Task: estimate the HSE06 on r2SCAN geometries result for an In atom (bonded to 6 O; 3.76 Å from the defect) at interstitial H (charge +1; as a hydroxyl; nearest metals Ga at 2.5 Å, In at 2.7 Å, In at 2.7 Å, Ga at 2.8 Å and In at 3.1 Å) in amorphous indium-gallium oxide (1:1 In:Ga) (remark: such values missed their lab check, which had only other elements; a learned potential made the glass).
Answer: QCC C_Q for In-115 302 MHz

Task: estimate the hybrid DFT (HSE06) result for the complex formed by a titanium atom occupying a hafnium lattice site and nitrogen in an interstitial position (Ti(Hf)–N(i)) in m-hafnium oxide (spin-polarized, total moment 1 μB at charge state -2 and 0 μB at charge state -3, not the lowest-energy structure but a metastable one at charge state -2) (remark: one charge is never the lowest (negative U); the same atoms are lower as another defect; the host also self-traps holes; such energies were too low in their lab check).
Answer: vertical emission energy for radiative hole capture at charge state -3 1.02 eV and vertical absorption energy for exciting a valence band electron to the defect at charge -2 4.48 eV